Calculated properties

At the r²SCAN+rVV10 level, a vacancy of W beside O on Se's site in free-standing monolayer 2H-WSe2 (remark: not checked against measurements) shows a formation energy when neutral (from O2 gas, bcc W and solid Se) of 3.31 eV.